According to DFT-r2SCAN, Rb2SrSb2O7 [I4/mmm] has a net moment of 0.00 μB/atom.